Computed values

Crystal & Symmetry & Functional & Result \\
\hline
La2ScPt7P3 & I-4m2 & r²SCAN & La 5d PDOS per atom integrated over occupied states 2.1; lanthanum 5d band centre (filled states only, Fermi level at zero) -3.69 eV; La 4f PDOS per atom integrated over occupied states 0.2; lanthanum 4f band centre (filled states only, Fermi level at zero) -2.65 eV; Sc 3d PDOS per atom integrated over occupied states 1.8; scandium 3d band centre (filled states only, Fermi level at zero) -3.50 eV \\
BaCuSnP & P4/nmm, #129 & r²SCAN+rVV10 & Ba 5p PDOS per atom integrated over occupied states 6.0; barium 5p band centre (filled states only, Fermi level at zero) -13.51 eV; Cu 3d PDOS per atom integrated over occupied states 9.7; copper 3d band centre (filled states only, Fermi level at zero) -3.17 eV; Sn 5s PDOS per atom integrated over occupied states 1.5; tin 5s band centre (filled states only, Fermi level at zero) -7.02 eV \\
Mn$_2$(HPO$_3$)F$_2$ & Pnma, #62 & r²SCAN+U & O 2p PDOS per atom integrated over occupied states 5.1; DOS-weighted average of E − E$_{VBM}$ over occupied O 2p states -4.03 eV; F 2p PDOS per atom integrated over occupied states 5.8; DOS-weighted average of E − E$_{VBM}$ over occupied F 2p states -4.48 eV \\
TlCaP$_3$O$_9$ & P$\bar{6}$c2, #188 & r²SCAN & Tl 6s PDOS per atom integrated over occupied states 2.0; DOS-weighted average of E − E$_{VBM}$ over occupied Tl 6s states -2.11 eV; Tl 6p PDOS per atom integrated over occupied states 0.4; DOS-weighted average of E − E$_{VBM}$ over occupied Tl 6p states -3.30 eV; P 3p PDOS per atom integrated over occupied states 1.1; DOS-weighted average of E − E$_{VBM}$ over occupied P 3p states -6.06 eV \\
BaMgMo$_2$O$_8$ & P$\bar{3}$m1, #164 & r²SCAN & Ba 5p PDOS per atom integrated over occupied states 5.9; DOS-weighted average of E − E$_{VBM}$ over occupied Ba 5p states -10.21 eV; Mo 4d PDOS per atom integrated over occupied states 3.4; DOS-weighted average of E − E$_{VBM}$ over occupied Mo 4d states -3.48 eV; O 2p PDOS per atom integrated over occupied states 4.9; DOS-weighted average of E − E$_{VBM}$ over occupied O 2p states -1.81 eV \\
YIn(AsO$_4$)$_2$ & I$\bar{4}$m2, #119 & r²SCAN & Y 4d PDOS per atom integrated over occupied states 1.1; DOS-weighted average of E − E$_{VBM}$ over occupied Y 4d states -2.65 eV; In 5s PDOS per atom integrated over occupied states 0.5; DOS-weighted average of E − E$_{VBM}$ over occupied In 5s states -5.07 eV; In 5p PDOS per atom integrated over occupied states 0.7; DOS-weighted average of E − E$_{VBM}$ over occupied In 5p states -3.57 eV \\
Ba$_3$Cu$_4$Ga$_2$ & C2/m, #12 & r²SCAN & Ga 4p PDOS per atom integrated over occupied states 3.2; gallium 4p band centre (filled states only, Fermi level at zero) -2.11 eV \\
La$_2$CoPtC & P4/mmm, #123 & r²SCAN & La 5d PDOS per atom integrated over occupied states 2.0; lanthanum 5d band centre (filled states only, Fermi level at zero) -2.72 eV; La 4f PDOS per atom integrated over occupied states 0.2; lanthanum 4f band centre (filled states only, Fermi level at zero) -2.18 eV; Co 3d PDOS per atom integrated over occupied states 7.7; cobalt 3d band centre (filled states only, Fermi level at zero) -2.26 eV \\
GaH$_2$P$_3$O$_{10}$·2H$_2$O & P2/c, #13 & r²SCAN+rVV10 & Ga 4s PDOS per atom integrated over occupied states 0.5; DOS-weighted average of E − E$_{VBM}$ over occupied Ga 4s states -7.30 eV; Ga 4p PDOS per atom integrated over occupied states 0.8; DOS-weighted average of E − E$_{VBM}$ over occupied Ga 4p states -5.09 eV; H 1s PDOS per atom integrated over occupied states 0.4; DOS-weighted average of E − E$_{VBM}$ over occupied H 1s states -6.38 eV \\
Cs6CdF8 & R-3 & r²SCAN & Cs 5p PDOS per atom integrated over occupied states 5.9; DOS-weighted average of E − E$_{VBM}$ over occupied Cs 5p states -5.44 eV; Cd 4d PDOS per atom integrated over occupied states 10; DOS-weighted average of E − E$_{VBM}$ over occupied Cd 4d states -4.77 eV; F 2p PDOS per atom integrated over occupied states 5.8; DOS-weighted average of E − E$_{VBM}$ over occupied F 2p states -0.73 eV \\
CaRhIrAl$_2$ & P4/nmm, #129 & r²SCAN & Rh 4d PDOS per atom integrated over occupied states 8.6; rhodium 4d band centre (filled states only, Fermi level at zero) -2.38 eV; Ir 5d PDOS per atom integrated over occupied states 8.4; iridium 5d band centre (filled states only, Fermi level at zero) -2.64 eV; Al 3p PDOS per atom integrated over occupied states 2.1; aluminum 3p band centre (filled states only, Fermi level at zero) -3.26 eV \\
Ca$_2$NiPd$_3$As$_4$ & P$\bar{4}$m2, #115 & r²SCAN & Ni 3d PDOS per atom integrated over occupied states 8.9; nickel 3d band centre (filled states only, Fermi level at zero) -1.63 eV; Pd 4d PDOS per atom integrated over occupied states 9.3; palladium 4d band centre (filled states only, Fermi level at zero) -3.67 eV; As 4s PDOS per atom integrated over occupied states 1.7; arsenic 4s band centre (filled states only, Fermi level at zero) -11.42 eV \\
Sr2Mg6Al3 & P-62m & r²SCAN & Al 3p PDOS per atom integrated over occupied states 3.5; aluminum 3p band centre (filled states only, Fermi level at zero) -1.48 eV \\
CaPb2As2 & R-3m & r²SCAN+rVV10 & Pb 6s PDOS per atom integrated over occupied states 1.8; lead 6s band centre (filled states only, Fermi level at zero) -8.70 eV; Pb 6p PDOS per atom integrated over occupied states 2.0; As 4s PDOS per atom integrated over occupied states 1.7; arsenic 4s band centre (filled states only, Fermi level at zero) -11.12 eV; As 4p PDOS per atom integrated over occupied states 4.1 \\
HfZrTiNi2Pd2As4 & Pm & r²SCAN & Hf 5d PDOS per atom integrated over occupied states 3.1; hafnium 5d band centre (filled states only, Fermi level at zero) -3.31 eV; Zr 4d PDOS per atom integrated over occupied states 3.1; zirconium 4d band centre (filled states only, Fermi level at zero) -3.10 eV; Ti 3d PDOS per atom integrated over occupied states 2.9; titanium 3d band centre (filled states only, Fermi level at zero) -2.27 eV \\
TaRhIrGa & I$\bar{4}$m2, #119 & r²SCAN & Ta 5d PDOS per atom integrated over occupied states 3.8; tantalum 5d band centre (filled states only, Fermi level at zero) -3.94 eV; Rh 4d PDOS per atom integrated over occupied states 8.3; rhodium 4d band centre (filled states only, Fermi level at zero) -3.53 eV; Ir 5d PDOS per atom integrated over occupied states 7.9; iridium 5d band centre (filled states only, Fermi level at zero) -3.83 eV \\
K$_3$Pu$_2$SbTe$_6$ & C2/m, #12 & r²SCAN+rVV10 & K 3p PDOS per atom integrated over occupied states 6.0; DOS-weighted average of E − E$_{VBM}$ over occupied K 3p states -14.01 eV; Pu 6d PDOS per atom integrated over occupied states 2.1; Pu 5f PDOS per atom integrated over occupied states 5.3; DOS-weighted average of E − E$_{VBM}$ over occupied Pu 5f states -0.66 eV; Sb 5s PDOS per atom integrated over occupied states 2.0 \\
α-Bi$_2$Ti$_4$O$_{11}$ & - & r²SCAN & O 2p PDOS per atom integrated over occupied states 4.9; DOS-weighted average of E − E$_{VBM}$ over occupied O 2p states -2.53 eV \\
Rb$_3$PuV$_2$O$_8$ & P$\bar{3}$m1, #164 & r²SCAN+U & V 3d PDOS per atom integrated over occupied states 3.0; DOS-weighted average of E − E$_{VBM}$ over occupied V 3d states -4.96 eV; O 2p PDOS per atom integrated over occupied states 4.9; DOS-weighted average of E − E$_{VBM}$ over occupied O 2p states -3.94 eV \\
CsRb$_5$Cl$_6$ & C2/m, #12 & r²SCAN+rVV10 & Cs 5p PDOS per atom integrated over occupied states 6.0; DOS-weighted average of E − E$_{VBM}$ over occupied Cs 5p states -5.70 eV; Rb 4p PDOS per atom integrated over occupied states 6.0; DOS-weighted average of E − E$_{VBM}$ over occupied Rb 4p states -8.20 eV; Cl 3p PDOS per atom integrated over occupied states 5.8; DOS-weighted average of E − E$_{VBM}$ over occupied Cl 3p states -0.32 eV \\
Na$_4$ScIn$_3$Si$_8$O$_{24}$ & C2, #5 & r²SCAN & Sc 3d PDOS per atom integrated over occupied states 1.1; DOS-weighted average of E − E$_{VBM}$ over occupied Sc 3d states -2.71 eV; In 5s PDOS per atom integrated over occupied states 0.5; DOS-weighted average of E − E$_{VBM}$ over occupied In 5s states -5.34 eV; In 5p PDOS per atom integrated over occupied states 0.7; DOS-weighted average of E − E$_{VBM}$ over occupied In 5p states -3.57 eV \\
TlOsF$_6$ & R$\bar{3}$m, #166 & r²SCAN & F 2p PDOS per atom integrated over occupied states 5.5; DOS-weighted average of E − E$_{VBM}$ over occupied F 2p states -4.00 eV \\
Sc2RhGa & P4/mmm & r²SCAN & Ga 4p PDOS per atom integrated over occupied states 2.6; gallium 4p band centre (filled states only, Fermi level at zero) -2.55 eV \\
YTiIr$_2$Ga & I$\bar{4}$m2, #119 & r²SCAN & Y 4d PDOS per atom integrated over occupied states 1.9; yttrium 4d band centre (filled states only, Fermi level at zero) -2.87 eV; Ti 3d PDOS per atom integrated over occupied states 2.8; titanium 3d band centre (filled states only, Fermi level at zero) -2.39 eV; Ir 5d PDOS per atom integrated over occupied states 8.0; iridium 5d band centre (filled states only, Fermi level at zero) -3.07 eV \\